formula & case & theory & remark & position of the band's lowest-lying mode in the harmonic approximation [cm⁻¹] & max. harmonic freq. in the band [cm⁻¹] \\
\hline
α-cristobalite SiO2(101) with 2.4 trimethylsilyl-capped oxygen atoms and 2.4 OH groups per nm² & band of the symmetric C-H stretch of CH3 bonded to Si (2 modes per cell) at the reacting site before the step O-H* + SiMe3(NMe2) → O-SiMe3* + HNMe2, supercell cross-section 1.6 nm² & r2SCAN+rVV10 & such values missed their lab check in r2SCAN+rVV10; one of several forms of this termination & 3008 & 3019 \\